DFT results

Ca5Al9 (R-3m) / derived from the RPA on formation and cohesion (on r²SCAN's orbitals) / RPA-calculated compound formation energy ΔEf per Ca: -0.86 eV